Ca5Mg4Al in #123, (110) surface plane, 8.2 Å slab
functional: r2SCAN meta-GGA
theoretical bandgap: 0.0 eV